With r²SCAN+rVV10, we obtain for an O vacancy with added H and OH near the interface of amorphous SiO2 on monolayer MoS2 (1.8 Å into the a-SiO2 from interface 1) (remark: one site in one model; includes a wider rearrangement of the stack; a lower structure may be missing; not checked against measurements) a binding energy (positive if bound) relative to a free H atom and a free OH radical (Fermi level at the VBM of monolayer MoS2) of 7.78 eV.